DFT results

Compound	Symmetry	Theory	Remark	Highest zone-center phonon frequency [cm⁻¹]
rhombohedral Bi₂TeS₂	R3m, #160	r2SCAN+rVV10	without LO-TO splitting	244